First-principles data

When Ti4MnPd3 (space group P4/mmm) is calculated with AM05, the ΔE<sub>f</sub> is -0.5 eV atom⁻¹.
When La2Co3Ga (space group R-3m) is calculated with BEEF-vdW (remark: doubtful: it includes the strain energy of another functional's geometry), the ΔE<sub>f</sub> is -0.2 eV atom⁻¹.
When NiZn<sub>2</sub>Cu<sub>4</sub> (space group No. 160) is calculated with PET-OMat-S (machine-learned potential), the ΔE<sub>f</sub> is 0.0 eV atom⁻¹.
We ran PET-MAD-S 1.6 (machine-learned potential) on BaZnPb<sub>6</sub> (space group No. 123) and found that its ΔE<sub>f</sub> is -0.2 eV atom⁻¹.
When Zn<sub>4</sub>NiMnGa<sub>2</sub> (space group No. 123) is calculated with HSE06 (remark: not the ground state; doubtful: it includes the strain energy of another functional's geometry), the ΔE<sub>f</sub> is 0.0 eV atom⁻¹.
When TiAlO3 (space group No. 148) is calculated with PBEsol, the ΔE<sub>f</sub> is -3.0 eV atom⁻¹.
When BaSr<sub>3</sub>O<sub>3</sub> (space group No. 46) is calculated with r2SCAN, the ΔE<sub>f</sub> is -2.3 eV atom⁻¹.
When Mg<sub>2</sub>Y<sub>3</sub>Ga (space group No. 164) is calculated with r2SCAN, the ΔE<sub>f</sub> is -0.3 eV atom⁻¹.